| Crystal | Space group | Case | Method | Remark | Distance from the Ce atom to its nearest neighbour, Se (charge -3) [Å] | Displacement of the Ce atom from the lattice site (charge -3) [Å] |
|---|---|---|---|---|---|---|
| cristobalite-like GeSe2 | I-42d | Ce on Ge's site | r²SCAN+rVV10 | this charge state isn't settled | 2.83 | 0.32 |